Calculated properties

α-cristobalite SiO2(101) surface with 4.9 single silanol groups per nm², Cl atom (in Cl3HfMgO; bonded to Hf; accepting an H bond from O; one of 2 alike) of the adsorbed product of the step Mg-O-H* + HfCl4 → Mg-O-HfCl3* + HCl (earlier: MgCp2 binds at O-H and loses Cp as CpH, then H2O replaces the grafted group's Cp with OH, releasing CpH), coverage 0.61 × 10¹⁴ cm⁻² | r²SCAN on r²SCAN+rVV10 geometries (remark: the product may have lower forms) | Cl Bader charge (ground state) -0.65 e | Bader atomic charge q(Cl) in the core-hole final state, hole charge counted 0.09 e | change in adsorbate Bader electron population from the ground state to the core-hole state (overestimates electron transfer) 0.05
clean Si(100)-p(2×2) surface with asymmetric dimers, Cl atom (bonded to Si of the surface) of reacted Si2Cl6 (split into Cl5Si2 (on Si) and Cl (on Si)), coverage 0.85 × 10¹⁴ cm⁻² | r²SCAN on r²SCAN+rVV10 geometries (remark: other products may be lower) | Cl Bader charge (ground state) -0.76 e | Bader atomic charge q(Cl) in the core-hole final state, hole charge counted -0.04 e | change in adsorbate Bader electron population from the ground state to the core-hole state (overestimates electron transfer) 0.15
AlN(10-10) surface with every topmost Al capped by one NH2 and every topmost N by one H, Cl atom (in AlCl2; bonded to Al; accepting 3 H bonds from N; one of 2 alike) of the adsorbed product of the step N-H* + AlCl3 → N-AlCl2* + HCl, coverage 1.08 × 10¹⁴ cm⁻² | r²SCAN on r²SCAN+rVV10 geometries (remark: the product may have lower forms) | Cl Bader charge (ground state) -0.81 e | Bader atomic charge q(Cl) in the core-hole final state, hole charge counted -0.01 e | change in adsorbate Bader electron population from the ground state to the core-hole state (overestimates electron transfer) 0.18
bare (111)-oriented iridium surface, Cl atom (in Cl3OW; bonded to W) of reacted WOCl4 (split into Cl3OW (on Ir) and Cl (on Ir)), coverage 0.98 × 10¹⁴ cm⁻² | r²SCAN on r²SCAN+rVV10 geometries (remark: other products may be lower) | Cl Bader charge (ground state) -0.51 e
bare NiAl(110), Cl atom (in Cl3Ge; bonded to Ge) of reacted GeCl4 (split into Cl3Ge (on Al and Ni) and Cl (on Al and Ni)), coverage 1.08 per nm² | r²SCAN on r²SCAN+rVV10 geometries (remark: other products may be lower) | Cl Bader charge (ground state) -0.52 e | Bader atomic charge q(Cl) in the core-hole final state, hole charge counted 0.05 e | change in adsorbate Bader electron population from the ground state to the core-hole state (overestimates electron transfer) 0.69
bare (110)-oriented tungsten surface, Cl atom (in C10H9ClHf; bonded to Hf, and to 2 W of the surface) of reacted HfCp2Cl2 (split into C10H9ClHf (on W), H (on W) and Cl (on W)), coverage 0.88 × 10¹⁴ cm⁻² | r²SCAN on r²SCAN+rVV10 geometries (remark: other products may be lower) | Cl Bader charge (ground state) -0.68 e | Bader atomic charge q(Cl) in the core-hole final state, hole charge counted -0.12 e | change in adsorbate Bader electron population from the ground state to the core-hole state (overestimates electron transfer) 0.62
β-Si3N4(0001) termination carrying 6.0 NH2 + 6.0 NH per nm², Cl atom (bonded to Zr) of intact adsorbed ZrCl4, coverage 0.67 × 10¹⁴ cm⁻² | r²SCAN on r²SCAN+rVV10 geometries (remark: less sure, as electrons probably drifted into a level that the hole pulls down) | Bader atomic charge q(Cl) in the core-hole final state, hole charge counted 0.08 e | change in adsorbate Bader electron population from the ground state to the core-hole state (overestimates electron transfer) 0.18
bare Cu(111), Cl atom (bonded to 3 Cu of the surface) of the adsorbed product of the step MoCl5 → MoCl4* + Cl*, coverage 1.14 per nm² | r²SCAN on r²SCAN+rVV10 geometries (remark: the product may have lower forms) | Cl Bader charge (ground state) -0.52 e | Bader atomic charge q(Cl) in the core-hole final state, hole charge counted -0.01 e | change in adsorbate Bader electron population from the ground state to the core-hole state (overestimates electron transfer) 0.60
bare NiSi(010), in the setting Pnma, whose b is the shortest axis, Cl atom (in AlCl2; bonded to Al) of reacted AlMeCl2 (split into AlCl2 (on Ni and Si) and CH3 (on Si)), coverage 0.89 per nm² | r²SCAN on r²SCAN+rVV10 geometries (remark: the thin slab distorts; the surface is metastable, as it has a lower form; other products may be lower) | Cl Bader charge (ground state) -0.81 e | Bader atomic charge q(Cl) in the core-hole final state, hole charge counted -0.05 e | change in adsorbate Bader electron population from the ground state to the core-hole state (overestimates electron transfer) 0.57
hydroxylated α-Al2O3(0001) (15.3 bridging OH/nm²), Cl atom (in Cl3Ti; bonded to Ti; accepting an H bond from O; Cl-Ti 2.34 Å) of the adsorbed product of the step O-H* + TiCl4 → O-TiCl3* + HCl, coverage 0.73 × 10¹⁴ cm⁻² | r²SCAN on r²SCAN+rVV10 geometries (remark: the product may have lower forms) | Cl Bader charge (ground state) -0.64 e | Bader atomic charge q(Cl) in the core-hole final state, hole charge counted 0.05 e | change in adsorbate Bader electron population from the ground state to the core-hole state (overestimates electron transfer) 0.23
bare RuAl(110), Cl atom (bonded to Al, and to Ru of the surface; one of 2 alike) of intact adsorbed AlMeCl2, coverage 1.00 per nm² | r²SCAN on r²SCAN+rVV10 geometries (remark: at best metastable, as a reacted form is lower) | Cl Bader charge (ground state) -0.73 e | Bader atomic charge q(Cl) in the core-hole final state, hole charge counted -0.10 e | change in adsorbate Bader electron population from the ground state to the core-hole state (overestimates electron transfer) 0.51
a-HfO2 with OH coverage of 6.7 nm⁻², Cl atom (bonded to Hf of the surface; accepting an H bond from O) of reacted SOCl2 (split into ClO2S (with O from the slab, on Hf) and Cl (on Hf)), coverage 0.84 × 10¹⁴ cm⁻² | r²SCAN on r²SCAN+rVV10 geometries (remark: one small patch, and a learned potential made the glass; other products may be lower) | Cl Bader charge (ground state) -0.71 e | Bader atomic charge q(Cl) in the core-hole final state, hole charge counted 0.01 e | change in adsorbate Bader electron population from the ground state to the core-hole state (overestimates electron transfer) 0.21